Calculated properties

At the DFT-LDA level, ordered ZrAs₁.₂₅P₀.₇₅ (space group Pm) shows an average volume per atom of 17.5 A^3/atom.

According to MACE-MPA-0 (machine-learned potential), ordered Sn₀.₅Ge₀.₂₅Si₀.₂₅ (space group Pmm2) (ε_[001] = -1%, uniaxial) has an average volume per atom of 28.0 A^3/atom.

At the DFT (PBE) level, a sheet of GeSe (-1% uniaxial strain in its plane, at right angles to a shortest lattice vector) shows a valence band maximum below the vacuum level of 4.20 eV.

According to DFT (PBEsol), Ga₅AlN₂P₄ (space group Cm) (ε_[010] = -1%, uniaxial) has an average volume per atom of 16.8 A^3/atom.

According to DFT (PBEsol), Pb₃Ti₂SnO₉ (space group Cm) (+3% shear deformation between [001] and [010]) (remark: doubtful) has a me* of 1.45 m_0.

At the DFT (PBE) level, anticotunnite sodium sulfide (remark: doubtful: it includes the strain energy of another functional's geometry) shows an energy relative to the Fm3̄m phase of 38.26 meV atom⁻¹.

According to DFT (PBE), MgZnO2 (space group P-4m2) (+2% biaxial strain in the (001) plane) has a relative change in the (001) interplanar spacing of -3.173 %.

At the PET-OMat-S (machine-learned potential) level, W4S3Se5 (space group Cm) (Cm order with 40% unlike pairs) (remark: doubtful: it includes the strain energy of another functional's geometry) shows a ΔE relative to the Cm ordered structure (50% unlike pairs) of 2.211 meV atom⁻¹.

According to DFT (PBEsol), HfGe₄SiN₈ (space group R3m) (+1.6% (101̄0) biaxial strain, out-of-plane dimension fixed) has an E_strain of 8.649 meV atom⁻¹ and a mean in-plane normal stress in the tension-positive convention of 8.264 GPa.

According to DFT (PBEsol), Zr₆TiTe₂ (space group P6̄2m) (lattice fixed to that of Zr₆FeTe₂) has an avg. NN distance rNN of 2.805 Å and an avg. NN distance at the Ti site (6 neighbors) of 2.629 Å.

At the DFT (PBE) level, ordered Mg₀.₂₅Zn₀.₇₅O (space group Cm) (ordering with Cm symmetry, 46% of pairs unlike) shows a ΔHf of -1.75 eV per atom.

At the r2SCAN meta-GGA level, AlB2-type ScB2 (space group P6/mmm) (+2% uniaxial strain along [11-20]) shows a lowest optical phonon frequency at Γ (imaginary shown as negative) of 411.9 cm⁻¹.

At the r2SCAN meta-GGA level, NaMnNiF₆ (space group C2/c) shows a net magnetic moment μ of 0.67 μB per atom.

At the DFT (PBEsol) level, ZrTiO4 (space group I-4m2) (-0.5% uniaxial strain along [110]) shows a mean ε_trans of 0.210 %.

At the DFT-LDA level, TiSiO₄ (titanium orthosilicate) (space group P3̄m1) (remark: doubtful: it includes the strain energy of another functional's geometry) shows a ΔHf of -3.12 eV per atom.

According to PBE+rVV10L, YFeNi₄O₈ (space group F4̄3m) has a net magnetic moment μ of 0.07 μB per atom.

At the optB86b-vdW level, Mo2S3Se (space group P3m1) (remark: doubtful: it includes the strain energy of another functional's geometry) shows a ΔHf of -0.95 eV per atom.

At the PBE+D3(BJ) level, TiS₂ (titanium disulfide) (space group P3̄m1) (biaxial ε∥ = +3%, (0001) plane) shows an E_strain of 15.44 meV atom⁻¹ and a mean in-plane normal stress in the tension-positive convention of 4.685 GPa.

At the DFT (PBEsol) level, chalcopyrite magnesium silicon arsenide shows a lowest optical phonon frequency at Γ (imaginary shown as negative) of 71.12 cm⁻¹.

According to SevenNet-l3i5 (machine-learned potential), Mn₆AlSi (space group Pm3̄) has a Voigt–Reuss–Hill shear modulus of 103.5 GPa, a Hill-averaged Young's modulus of 263.2 GPa, an elastic constant C11 of 442.5 GPa, an elastic constant C12 of 66.04 GPa, an elastic constant C44 of 67.78 GPa and a ν (Hill average) of 0.271.

According to DFT (PBE), ordered Ga₀.₁₂₅Al₀.₈₇₅N (space group P3m1) (remark: doubtful: it includes the strain energy of another functional's geometry) has a ΔHf of -1.21 eV per atom.

At the r2SCAN meta-GGA level, AsGaS₂Te (space group Imm2) (lattice fixed to that of SbGaS₂Te) shows an avg. NN distance rNN of 2.374 Å and an avg. NN distance at the As site (4 neighbors) of 2.625 Å.

At the AM05 level, an ultrathin sheet of InS (indium monosulfide) (+1.2% uniaxial strain along the shortest lattice vector) shows an electron affinity (EA) of 4.46 eV.

According to SCAN, PbFe₂HfO₆ (space group P4/mmm) (P = 6 GPa) has a density of states within about 0.2 eV of the Fermi energy of 0.431 states/eV per atom and a spin polarization near the Fermi level of -49.83 %.